Compound, Space group, Case, lab value, Method, Remark, net magnetization [μB per atom]
orthorhombic Mg2Gd3Cd intermetallic, "Cmmm, #65", -, -, PBEsol, -, 3.8
Ta2Co3Ir, R-3m, -, -, MS-B86bl, -, 0.5
tetragonal Sn2CrTe2F2, "P-4m2, #115", +3% biaxial strain in the (001) plane, -, r2SCAN, not the ground state, 0.0
tetragonal ferrous tantalate, "P4_2/mnm, #136", -, -, PBEsol, -, 0.4
rhombohedral MoTlF6 (molybdenum thallium fluoride), "R-3, #148", -, -, MS-B86bl, -, 0.1
hexagonal YCo5 intermetallic, "P6/mmm, #191", -1% uniaxial strain along [11-20], unstrained YCo5 (P6/mmm): saturation moment per atom = 1.32 μB (0 K), PBEsol, -, 1.1
rhombohedral FeCo4Ni2 intermetallic, "R3m, #160", -, -, r2SCAN, -, 1.6
trigonal Ru3Cu2Co7 intermetallic, "P3m1, #156", -, -, r2SCAN, -, 1.0